Calculated properties

Within WC, delta-TaNi₃ is found to have a calculated E_gap of 0.00 eV.
Within PBEsol, tetragonal Pd₂CuSn (space group P4/mmm) is found to have an E_form of -0.40 eV per atom.
NiSi2 (space group Pnnm) was studied in LDA, where its D(E) averaged from about 0.4 eV below to about 0.4 eV above EF equals 0.322 states/eV per atom.
Within r2SCAN, trigonal In₄NPAs₂ (space group P3m1) (biaxial ε∥ = +1.5%, (101̄0) plane) is found to have a D(E) averaged from about 0.2 eV below to about 0.2 eV above EF of 0.088 states/eV per atom, an E_strain of 3.928 meV atom⁻¹ and a half-trace of the in-plane stress tensor (compression negative) of 1.730 GPa.
Within MN15-L, orthorhombic Hf₂CrN (space group Immm) (lattice fixed to that of Hf₂TiN) is found to have a D(E) averaged from about 0.2 eV below to about 0.2 eV above EF of 0.596 states/eV per atom, a Fermi-surface average of vF of 3.080 10⁵ m/s, an electron spin polarization in an energy window around EF of 33.78 % and a largest on-site spin moment of 3.385 μ_B.
triclinic RbVOBr₃Cl (space group P1) was studied in r2SCAN+rVV10 (remark: without LO-TO splitting), where its maximum zone-center phonon frequency (no LO-TO splitting) equals 1024 cm-1.
orthorhombic ordered PbGe₀.₅Si₃.₅ (space group Imm2) was studied in r2SCAN (remark: without LO-TO splitting), where its maximum zone-center phonon frequency (no LO-TO splitting) equals 463 cm-1.
rhombohedral ordered OsSi₀.₇₅Ge₀.₂₅ (space group R3) (lattice fixed to that of V₄Si₃Ge) was studied in PBEsol, where its lowest zone-centre optic mode frequency (negative when imaginary) equals 118.9 cm-1.